Simulation summary

a Si vacancy near the interface of SiO2 on the polar faces of 4H-SiC (model 4), 1.3 Å into the 4H-SiC from interface 2, the C face, (000-1), of 4H-SiC against SiO2, at a site bonded to 4 C
functional: HISS
remark: one site in one model; shallow levels aren't counted; the defect moves or rebonds away from this site; includes a wider rearrangement of the stack
stable charge state q at E$_{F}$ = E$_{V}$ (4H-SiC): 2 e
stable charge q for a Fermi energy at the 4H-SiC conduction-band edge: -1 e

interstitial C near the interface of Al2O3 on 4H-SiC(0001), 4.4 Å into the 4H-SiC from interface 1, the Si face, (0001), of 4H-SiC against Al2O3, bonded to 1 C + 2 Si at charge +2, bonded to 1 C + 3 Si at charge -2
functional: HISS
remark: one site in one model; shallow levels aren't counted
stable charge state q at E$_{F}$ = E$_{V}$ (4H-SiC): 2 e
stable charge q for a Fermi energy at the 4H-SiC conduction-band edge: -2 e